ordered CoNiAl0.5In1.5 (space group I4mm, No. 107) by RPBE -> density of states within about 0.4 eV of the Fermi level 0.544 states/eV per atom, spin polarisation near the Fermi level -5.03 %, largest spin moment on one atom 0.715 μB
GeSi2N4 (space group P21/m, No. 11), (010) surface, 5.9 Å film by PBE0@PBE -> calculated band gap 3.63 eV
hexagonal zinc telluride (space group P63mc, No. 186), (11-20) surface, 8.7 Å film by HSE06 -> ionization energy 5.91 eV; vs experimental value: ZnTe (F-43m): ionisation energy 5.79 eV
AgAuPt2 (space group C2/m, No. 12), (010) surface, 8.4 Å film by EAM (force field) -> surface energy 1.72 J/m²